Simulation summary

formula	symmetry	theory	result
orthorhombic Ga₂Zn₄Sr	Cmmm	DFT-r2SCAN	d_NN(Zn–Ga) 2.55 angstrom; d_NN(Sr–Ga) 3.27 angstrom
Li2Mn2Si4O11	P-1	r2SCAN+U	d_NN(Si–O) 1.59 angstrom; d_NN(Li–O) 1.96 angstrom; d_NN(Mn–O) 2.08 angstrom
tetragonal AlRh₄MgSc₂	P4/mmm	DFT-r2SCAN	d_NN(Rh–Al) 2.67 angstrom; d_NN(Sc–Rh) 2.67 angstrom; d_NN(Mg–Rh) 2.73 angstrom
trigonal Al₂Cr₃VC₂	P3m1	DFT-r2SCAN	d_NN(Cr–C) 1.98 angstrom; d_NN(V–C) 2.00 angstrom; d_NN(Cr–Al) 2.67 angstrom
tetragonal AlGa₄RhY	P4/mmm	DFT-r2SCAN	d_NN(Rh–Ga) 2.53 angstrom; d_NN(Ga–Al) 2.98 angstrom; d_NN(Y–Ga) 2.98 angstrom
triclinic ordered W₀.₅Mo₀.₅	P-1	DFT-r2SCAN	shortest Mo–Mo bond length 2.73 angstrom; d_NN(W–Mo) 2.73 angstrom
monoclinic AlPd₂Mg₃La₂	Cm	DFT-r2SCAN	d_NN(Pd–Al) 2.66 angstrom; d_NN(Mg–Pd) 2.69 angstrom; d_NN(La–Pd) 2.81 angstrom
hexagonal NiTi₆Ge₂	P-62m	DFT-r2SCAN	d_NN(Ti–Ni) 2.43 angstrom; d_NN(Ti–Ge) 2.69 angstrom
tetragonal AlZrSc	P4/nmm	DFT-r2SCAN	d_NN(Sc–Al) 2.98 angstrom; d_NN(Zr–Al) 3.00 angstrom
monoclinic Pd₂Mg₃Sr₄	C2/m	DFT-r2SCAN	d_NN(Mg–Pd) 2.74 angstrom; d_NN(Sr–Pd) 3.16 angstrom
cubic NpInBa₂O₆	Fm-3m	DFT-r2SCAN	d_NN(Np–O) 2.13 angstrom; d_NN(In–O) 2.16 angstrom; d_NN(Ba–O) 3.03 angstrom
Y6Mg23Ge	Fm-3m	DFT-r2SCAN	d_NN(Y–Ge) 2.87 angstrom; shortest Mg–Mg bond length 2.92 angstrom